## N2H4 adsorbed on α-cristobalite SiO2(101) with 2.4 OSiMe3 and 2.4 OH per nm², coverage 0.61 per nm², intact
rev-vdW-DF2//r2SCAN+rVV10 results
remark: not checked against measurements; one of several forms of this termination
adsorption energy, defined as E(adsorbate/surface) − E(surface) − E(free adsorbate): -0.83 eV

## bare monoclinic HfO2(-111), band of the skeletal bend at N bonded to two C and two Hf (mixed with the antisymmetric Hf-N stretch of N bonded to two C and two Hf; skeletal bend at Hf bonded to N and six O; the lower in wavenumber of 2 such; one mode per cell) at the reacting site after the step SiMe3(NMe2) → SiMe3* + NMe2*, 1.3 nm² cell
PBEsol results
remark: not checked against measurements; the product may have lower forms; less sure, as it couples to atoms that were held; rough, from few k-points
sum of the two in-plane components of the infrared intensity per cell: 110 km/mol

## wurtzite ZnS, stress-free
r2SCAN results
remark: not checked against measurements
static relative permittivity ε$_{r}$ normal to c at constant strain: 8.24
c-axis static dielectric constant, strain-clamped: 8.76
ordinary component of the high-frequency dielectric tensor, E ⊥ c: 5.35
high-frequency relative permittivity ε$_{∞}$ along c: 5.46

## reduced-density amorphous InGaZnO$_{4}$ (ρ = 5.53 g cm⁻³), O atom (bonded to 2 In, 1 Ga and 1 Zn; 3.47 Å from the defect) at an O vacancy holding two H (charge +2; as one H on metal and a hydroxyl; the missing O was bonded to 3 In and 1 Ga; nearest metals Ga at 1.9 Å, In at 2.3 Å, In at 2.4 Å, In at 2.6 Å and In at 3.5 Å)
r2SCAN results
remark: not checked against measurements; a learned potential made the glass; includes a lasting rearrangement of the glass; without the cell's charged background, about 0.2 eV higher per unit of positive charge; with the core hole its sign may differ
O 1s binding energy shift without final-state effects, relative to the O average in the defect-free film: 0.22 eV
O 1s BE shift (initial state only, same atom, defective minus pristine): 0.23 eV

## SiO$_{2}$ on InGaZnO$_{4}$ (both amorphous), In atom (bonded to 7 O at 2.07 to 2.48 Å; 6.4 Å into the amorphous InGaZnO4 from the interface) in a stack
PBEsol ΔSCF on HSE06 geometries results
remark: atoms' shifts narrowly missed their lab check; one small model of the interface
ΔBE(In 3d) vs. the amorphous InGaZnO$_{4}$ interior mean: 0.00 eV
initial-state contribution to the In 3d core-level shift relative to the mean line inside the amorphous InGaZnO$_{4}$: 0.01 eV
ΔBE(In 3d) from final-state screening (vs. a-InGaZnO$_{4}$ interior average): -0.01 eV

## rutile cell of 8 TiO$_{2}$ formula units with 2 Ti replaced with Ga and 1 O atom removed, lowest arrangement found, (001) film at 0% biaxial strain, space group Cm, the ideal rutile cell's axes a ≤ b
PBEsol on r2SCAN+rVV10 geometries results
remark: not checked against measurements
average a-axis dynamical effective charge of gallium: 3.22 e
mean gallium dynamical effective charge along the b axis: 3.22 e
site-averaged BEC of Ga along c: 3.99 e
average a-axis dynamical effective charge of titanium: 5.80 e
mean titanium dynamical effective charge along the b axis: 5.80 e
site-averaged BEC of Ti along c: 6.64 e

## c-Si, zirconium interstitial defect, net spin 3 μB at charge +1 and 2 μB at charge 0
HSE06 results
remark: the spin is unsure
donor level (+/0) above E$_{v}$: 0.86 eV
donor level (+/0) below E$_{c}$: 0.28 eV
measured: Si (Fd-3m): defect level below the conduction band = 0.42 eV (single crystal, for Zr, donor, interstitial, DLTS)

## intermetallic Al$_{3}$Sc in #221, random substitution of scandium by aluminum, 5.8 per 100 lattice sites, or 23% of the Sc sites, atoms at rest, averaged over directions
PBEsol + Kubo-Greenwood results
remark: not checked against measurements
residual (zero-temperature) resistivity: 44.2 μΩ-cm
ρ$_{res}$/c (c = defect concentration): 7.7 μΩ cm per % of sites

## gaseous WOBr, name: bromooxotungsten
ωB97M-V//ωB97X-D3(BJ) results
remark: a ground state's spin is unsure
energy change on structural relaxation of the anion after vertical electron attachment: -0.10 eV

## MgO(100) at zero adsorbate coverage, ligand transfer O* + SO2Cl2 → O-SO2Cl* + Cl*, which hands Cl to a top Mg atom (originally bonded to 5 O), 1.41 nm² cell
r2SCAN+rVV10 results
remark: the ligand ends on another atom
zero-point vibrational energy correction to the reaction energy, separated reactants to product: 0.04 eV

## TiI2 adsorbed on the silicon-terminated (021) face of the C49 polymorph of TiSi2 (a axis shortest, b axis longest)
RPBE//rev-vdW-DF2 results
remark: the same calculation in rev-vdW-DF2 missed its lab check
formation energy referenced to solid Ti and gas-phase HI and H$_{2}$: -3.33 eV

## ABC-type thermal ALD of Ir on Ir(111) (A = IrCp(CO)2, B = NH$_{3}$, C = H$_{2}$), doses: 10 Pa for 2 s then 100 Pa for 10 s then 100 Pa for 10 s, with 5 s purges
a mean-field microkinetic model on r2SCAN+rVV10//rev-vdW-DF2 (worse than guessing on published processes) results
remark: this model missed its lab check; the precursor already loosens a ligand as it lands; the model has no sink for the precursor's carbon, so any that stays limits growth; no sign that the precursor is stable
ALD window upper limit (scan range 50–400 °C): 400 °C

## a-InGaO (In:Ga = 1:2), Ga atom (neighbours O at 1.80, 1.86, 1.87 and 1.87 Å; nearest metal Ga at 3.13 Å; 4.53 Å from the defect) at an O vacancy (charge +1; the missing O was bonded to 3 Ga; nearest metals Ga at 1.8 Å, Ga at 2.3 Å, Ga at 2.7 Å, Ga at 2.9 Å and Ga at 3.0 Å)
HSE06 on r2SCAN geometries results
remark: not checked against measurements; a learned potential made the glass; it may ionize in a larger cell; this method's Ga and In couplings were 30 to 70% too small in two measured radicals; the isotropic part lacks core polarization; this form is never the stable one in HSE06
⁶⁹Ga isotropic HFC constant: 108 MHz
principal value of A(⁶⁹Ga) with the smallest magnitude: 105 MHz
⁶⁹Ga hyperfine principal value (intermediate in magnitude): 106 MHz
principal value of A(⁶⁹Ga) with the largest magnitude: 114 MHz

## pristine molybdenum (110) substrate, O atom (bonded to C, and to 3 Mo of the surface) of intact adsorbed tBuCOOH, coverage 0.89 per nm²
RPBE ΔSCF on r2SCAN+rVV10 geometries results
remark: its lab check passed, but had no case like this
O 1s binding energy (referenced to the Fermi level, calibrated to one measured line): 531.81 eV

## amorphous oxide with a metal composition of In:Ga:Zn = 2:1:1, O atom (bonded to 3 In and 1 Zn; 3.62 Å from the defect) at interstitial H (charge -1; as H on metal; nearest metals Ga at 1.6 Å, Zn at 2.4 Å, In at 2.7 Å, In at 3.3 Å and In at 3.3 Å)
HSE06 on r2SCAN geometries results
remark: such values missed their lab check; a learned potential made the glass; usually not the lowest form at this charge
oxygen-17 quadrupolar coupling C_Q: -3.22 MHz

## gaseous MnO2⁺, triplet, cation of: manganese dioxide
ωB97X-D3(BJ) results
remark: a ground state's spin is unsure
harmonic vibrational wavenumber (mode 1 of 3, in increasing order): 341 1/cm
harmonic vibrational wavenumber (mode 2 of 3, in increasing order): 1127 1/cm
harmonic vibrational wavenumber (mode 3 of 3, in increasing order): 1173 1/cm

## reaction Al(Me-amd)(CH3)* → Al(CH3)* + Me-amd* on Rh(111), Me-amd: N,N'-dimethylacetamidinate
rev-vdW-DF2 results
remark: this method missed its lab check
energy barrier for the surface reaction from the adsorbed initial state: 0.43 eV

## amorphous Ga-Zn oxide (Ga:Zn = 1:5), H atom (of a hydroxyl; nearest O at 0.988 and 1.86 Å; its O has Ga at 1.89 Å (which has 4 O), Zn at 1.96 Å (4 O)) at interstitial H (charge +1; as a hydroxyl; nearest metals Ga at 2.3 Å, Zn at 2.6 Å, Ga at 2.7 Å, Zn at 2.9 Å and Zn at 3.1 Å)
HSE06 on r2SCAN geometries results
remark: such values missed their lab check, which had only other elements; a learned potential made the glass
²H quadrupole coupling constant C_Q: 0.230 MHz
quadrupole asymmetry parameter η: 0.08

## tantalum carbide TaC in #225, nickel at the carbon position, rich limits set by the pure elements or spontaneous vacancies, ignoring other compounds
r2SCAN results
remark: not checked against measurements
Ni impurity formation energy in the Ta-rich limit, referenced to bulk Ni: 1.90 eV
Ni impurity formation energy in the C-rich limit, referenced to bulk Ni: 2.53 eV

## amorphous In-Ga-Zn oxide (In:Ga:Zn = 4:2:3), O atom (bonded to 1 In, 1 Ga and 1 Zn; 3.35 Å from the defect) at interstitial H (charge -1; as H on metal; nearest metals Zn at 1.6 Å, Zn at 2.0 Å, Ga at 2.5 Å, In at 3.2 Å and In at 3.2 Å)
r2SCAN results
remark: not checked against measurements; a learned potential made the glass; usually not the lowest form at this charge; without the cell's charged background, about 0.2 eV higher per unit of positive charge; with the core hole its sign may differ
O 1s binding energy shift without final-state effects, relative to the O average in the defect-free film: -0.12 eV
O 1s BE shift (initial state only, same atom, defective minus pristine): 0.01 eV

## SiH$_{3}$SiH$_{2}$SiH$_{2}$(ads) → SiH$_{2}$SiH$_{2}$(ads) + SiH$_{3}$(ads) on mixed-terminated (Ni/Si) NiSi(111)
rev-vdW-DF2 results
Si–Si distance at the transition state (breaking bond): 3.12 Å
magnitude of the imaginary vibrational wavenumber at the saddle point, slab kept rigid: 71 1/cm
transition-state net Bader charge of the adsorbate: 0.26 e
zero-point vibrational energy correction to the forward reaction barrier: -0.02 eV

## yttrium aluminum nitride YAl$_{3}$N$_{4}$ in #8, cobalt at the yttrium position, an ordered alloy, in the growth that favours it most, with chemical potentials relative to the elements of 0 eV for Co and -2.89 eV for Y
r2SCAN with HSE06 band edges results
remark: the host itself is unstable; the chemical potentials are unsure; an unsure finite-size correction; not checked against measurements
defect formation energy ΔH$_{D}$,q (q = +4, E$_{F}$ = E$_{V}$): -0.97 eV

## β-Si$_{3}$N$_{4}$, missing nitrogen atom, on the N site with 3 Si neighbours at a mean 1.73 Å, net spin 1 μB at charge +2 and 0 μB at charge +1
DD-r2SCAN results
remark: one charge is never the lowest (negative U); such values missed their lab check
ħω_eff, charge state q = +2, along the +2/+1 configuration coordinate: 34 meV
reorganization energy in charge state +1, from the optimized geometry of charge state +2: 1.67 eV
HR factor, q = +1, starting at the q = +2 geometry: 37
ħω_eff, charge state q = +1, along the +2/+1 configuration coordinate: 42 meV
PL band width W(0 K) for electron capture by the +2 state: 0.66 eV

## polar orthorhombic (Pca21) Hf0.5Zr0.5O2 with Sb on 6.25% of the cation sites and compensating vacancies on 1.56% of the O sites, stress-free, one quasi-random Hf15Zr15Sb2O63 cell, uniform polarization reversal through the tetragonal structure
r2SCAN+rVV10 results
remark: the tetragonal structure is distorted
mean displacement of the anion sublattice relative to the cation sublattice: 0.503 Å
effective charge per anion over the polarisation reversal path: -1.95 e

## reaction Ta(N(CH3)2)* + H* → Ta* + HN(CH3)2* on N-terminated ε-TaN(10-11)
r2SCAN+rVV10//rev-vdW-DF2 results
remark: the same calculation in rev-vdW-DF2 missed its lab check; the saddle is only one stage's, and another may be higher; DFT didn't follow the whole path
reaction barrier referenced to the separately adsorbed reactants: 2.48 eV

## 4H polytype of RbTaO$_{3}$, stress-free
HSE06 on r2SCAN+rVV10 geometries results
remark: not checked against measurements; the 4H hexagonal cell's phonons weren't tested
E − E$_{perovskite}$: 134.3 meV per formula unit

## a-HfO$_{2}$/a-In$_{3}$GaZn$_{2}$O$_{8}$ interface with a nearby oxygen vacancy, 6.4 Å into the amorphous In3GaZn2O8 from interface 1
r2SCAN results
remark: one site in one model; shallow levels aren't counted; a lower structure may be missing
only stable charge state within the gap of amorphous In$_{3}$GaZn$_{2}$O$_{8}$: 2 e

## W ad-cluster of 4 atoms on Cu(100), unreacted with the surface
PBEsol results
remark: the same calculation in r2SCAN+rVV10 missed its lab check
energy of the heaped or upright form less the flat-lying form: 1.54 eV

## tungsten silicide W$_{5}$Si$_{3}$ in #140, missing tungsten atom, the 16k W site
r2SCAN + defect scattering theory results
remark: not checked against measurements; spin-orbit coupling would change it
direction-averaged residual resistivity per atomic percent in the dilute limit: 42.9 μΩ cm per at.%
dilute-limit defect resistivity per at.% for current along a: 42.6 μΩ cm per at.%
c-axis residual resistivity per atomic percent in the dilute limit: 43.7 μΩ cm per at.%

## bare W(110), reaction Ta(NMe2)5 → Ta(NMe2)4* + NMe2* (Ta(NMe2)5 = pentakis(dimethylamido)tantalum) at a full inhibitor layer of aniline (bound by aniline → C6H6N* + ½ H2; 2.0 per nm²), less one molecule per cell,, 1.48 nm² cell, gas at 10 Pa
transition-state theory on optB88-vdW//r2SCAN+rVV10 results
remark: not checked against measurements; a lower path may exist; a product has no bond to the surface, and might desorb; with estimated vibrations
log10 of the rate constant of the reverse reaction in s⁻¹ at 250 °C: 3.7

## H⁺ release from aqueous [VO(O$_{2}$)(H$_{2}$O)$_{4}$]⁺ with elimination of H$_{2}$O to form dissolved [VO(O$_{2}$)(OH)(H$_{2}$O)$_{2}$], ligand, in any protonation state: peroxide
r2SCAN-D4/SMD//B3LYP-D4 with 12 explicit outer waters results
remark: the same calculation in ωB97M-V/SMD missed its lab check; the method's mean absolute error on like measurements is 2.6 log units
−log₁₀ K$_{a}$ (T = 25 °C): 0.7

## wurtzite AlN in P63mc, interstitial C, net spin 2 μB at charge 0 and 1 μB at charge -1, in a metastable form at charge 0
HISS results
remark: the spin is unsure; such barriers missed their lab check, and real ones can be far lower
classical electron trapping barrier from configuration-coordinate potential energy curves, defect charge 0 before capture: 0.37 eV
Marcus activation energy for electron capture by the defect in charge state 0: 0.35 eV
Marcus-theory energy barrier to hole capture, initial charge -1: 1.70 eV